Calculated properties

Task: estimate the DFT (LDA) result for Mn₅Pt in Cmmm.
Answer: density of states within about 0.4 eV of the Fermi level 1.176 states/eV per atom and largest spin moment on one atom 2.096 μB

Q: What does GLLB-SC give for CdSc₂O₄ in Fd3̄m (at 4 GPa)?
A: The mean electron effective mass is 0.44 electron masses.